Calculated properties

compound; space group; theory; result
Ge2Ni9Si; P4/mmm, tetragonal; DFT (r2SCAN); "ε′(633 nm) -16; ε″(633 nm) 31"
Li2O2Pd; Immm, orthorhombic; DFT (r2SCAN); "second-order elastic constant C44 20.7 GPa; second-order elastic constant C55 89.9 GPa; second-order elastic constant C66 39.0 GPa"
F9Ge3Mo; Cc, monoclinic; r2SCAN+U; "second-order elastic constant C11 21.2 GPa; second-order elastic constant C12 4.3 GPa; second-order elastic constant C13 3.6 GPa; second-order elastic constant C22 26.4 GPa; second-order elastic constant C23 17.9 GPa; second-order elastic constant C33 24.4 GPa"
Zr8Al; I4/mmm; DFT (r2SCAN); "Zr 4d contribution to N(EF) in states per eV per Zr atom 0.89; Al 3p contribution to N(EF) in states per eV per Al atom 0.29"
lithiomarsturite (Ca2HLiMn2O15Si5); -; r2SCAN+U; "nearest-neighbour bond length d(H–O) 1.05 Å; nearest-neighbour bond length d(Si–O) 1.59 Å; nearest-neighbour bond length d(Li–O) 1.93 Å; nearest-neighbour bond length d(Mn–O) 2.08 Å; nearest-neighbour bond length d(Ca–O) 2.30 Å"
LiO2Sm; P21/c, monoclinic; DFT (r2SCAN); "principal EFG component Vzz at the Li site 0.139 ×10²¹ V/m²; asymmetry parameter of the electric field gradient at Li 0.79; Li quadrupolar coupling magnitude 0.134 MHz; highest ν_NQR(Li) 0.074 MHz"
AlCrO6Sc2; R3, rhombohedral; hybrid DFT (HSE06); computed smallest direct band-gap energy Eg,dir 5.23 eV
Ba4Ge2MgN6; Fddd, orthorhombic; DFT (r2SCAN); computed E_gap 2.25 eV
AgAuLa2Sn2; P3m1, trigonal; DFT (r2SCAN); "nearest-neighbour bond length d(Ag–Sn) 2.82 Å; nearest-neighbour bond length d(Au–Sn) 2.83 Å; nearest-neighbour bond length d(La–Au) 3.21 Å; nearest-neighbour bond length d(La–Ag) 3.24 Å"
InO5SrTa; C2/c, monoclinic; DFT (r2SCAN); density ρ 6.44 g cm⁻³
GaPd4Sn2Sr; R-3m, rhombohedral; DFT (r2SCAN); "L* 80; a* value 0.00; b* value 14; CIELAB chroma C* 14"
P2Pd8Sr; C2/m, monoclinic; DFT (r2SCAN); "free-carrier plasma frequency 3.78 eV; Fermi-surface rms average of vF 5.01 ×10⁵ m/s; resistivity–mean free path product (ρλ) 18.2 ×10⁻¹⁶ Ω m²; minimum plasma energy ħω_p 2.89 eV; plasma frequency along the direction where it is highest 4.43 eV; ρλ product along the best axis 14.3 ×10⁻¹⁶ Ω m²"
Al9La3Zn2; Immm, orthorhombic; DFT (r2SCAN); "width of the photon-energy range with hyperbolic dispersion 0.00 eV; average interband contribution to Im(ε) in the 800–2500 nm range 49"
GdO6Sr2W; C2/m, monoclinic; r2SCAN+U; "number of electrons in occupied 5d states per Gd atom 1.3; centroid of the occupied Gd 5d PDOS (E_VBM = 0) -4.61 eV; number of electrons in occupied 4f states per Gd atom 7.1; centroid of the occupied Gd 4f PDOS (E_VBM = 0) -3.87 eV; number of electrons in occupied 5d states per W atom 3.2; centroid of the occupied W 5d PDOS (E_VBM = 0) -5.26 eV"
BaCa2MoO6; R-3, rhombohedral; r2SCAN with spin–orbit coupling; "spin-orbit-induced spin splitting in the valence band 0.00 meV; spin-splitting parameter α of the valence band 0.00 eV Å; spin splitting ΔCB 0.00 meV; spin-splitting parameter α of the conduction band 0.00 eV Å"
C8H8Br2CoN2S2; C2/c, monoclinic; r2SCAN+rVV10; "first-order pressure coefficient of the electronic gap -89.3 meV/GPa; computed dE_g/d ln V 1.12 eV; computed logarithmic volume derivative of the minimum direct bandgap 0.72 eV; volume dependence of the magnetic moment, ∂ln m/∂ln V 0.06; incompressibility K 12.6 GPa"
AgS3SnY; Pnma, orthorhombic; r2SCAN with spin–orbit coupling; Eg (r2SCAN+SOC) 1.57 eV
ordered In0.5Ga0.5Sn; P4/mmm, tetragonal; DFT (r2SCAN); "400–700 nm absorption cross section per volume of a sphere in water in the small-particle limit 4.3 μm²/μm³; 700–1350 nm absorption cross section per volume of a sphere in water in the small-particle limit 1.2 μm²/μm³"
AlGa4Y; Pmma, orthorhombic; DFT (r2SCAN); volume per atom 18.5 Å3/atom
Cl6MgMnRb2; R-3m, rhombohedral; r2SCAN+U+rVV10; VB1–VB2 splitting in the spin channel of the VBM 0.07 eV
Er2Na3NdS6; C2/m, monoclinic; DFT (r2SCAN); "⟨q_Bader⟩(Na) 0.87 e; ⟨q_Bader⟩(Nd) 1.95 e; ⟨q_Bader⟩(Er) 1.98 e; ⟨q_Bader⟩(S) -1.42 e"
Ba20O39Ta8; C2, monoclinic; DFT (r2SCAN); "elastic shear modulus 43.3 GPa; Young's modulus E 113 GPa; Poisson's ratio 0.30; density ρ 7.05 g cm⁻³; incompressibility K 94.5 GPa; universal elastic anisotropy index 0.20"
AgMgY; Pnma, orthorhombic; DFT (r2SCAN); "width of the photon-energy range with hyperbolic dispersion 0.00 eV; average interband contribution to Im(ε) in the 800–2500 nm range 50"
BeF5NaSr; C2/c, monoclinic; DFT (r2SCAN); enthalpy of formation -3.61 eV atom⁻¹
GdMn2O5Ra; P4/mmm, tetragonal; r2SCAN+U; "Gd-site μ_spin magnitude (incl. SOC) 6.87 μB; Mn-site μ_spin magnitude (incl. SOC) 3.71 μB; total spin moment (SOC included) 6.96 μB per formula unit"
CrIr2Ta; I4/mmm, tetragonal; DFT (r2SCAN); enthalpy of formation -0.50 eV atom⁻¹
C4H8Br2CuN2O4; C2/c, monoclinic; r2SCAN+rVV10; bulk elastic modulus 22 GPa
HfN6Sc3Zr2; C2/m, monoclinic; DFT (r2SCAN); "interband contribution to ε2 at 0.5 eV 6.9; interband contribution to ε2 at 0.75 eV 2.8; interband contribution to ε2 at 1 eV 2.3; interband contribution to ε2 at 1.25 eV 1.6; interband contribution to ε2 at 1.5 eV 1.1; interband contribution to ε2 at 2 eV 0.47"
Na2Pr4O2Cl9; P21/m; DFT (r2SCAN); enthalpy of formation -2.70 eV atom⁻¹
δ-InNi; Pm-3m, cubic; DFT (r2SCAN); "elastic shear modulus 45.8 GPa; Young's modulus E 124 GPa; Poisson's ratio 0.35; density ρ 9.54 g cm⁻³; incompressibility K 137 GPa; universal elastic anisotropy index 1.5"
CaMnO2; Pmmn, orthorhombic; r2SCAN+U; electron effective mass 0.39 mₑ
Br6Cl2MnNa6; Fm-3m, cubic; r2SCAN+U+rVV10; computed E_gap 4.32 eV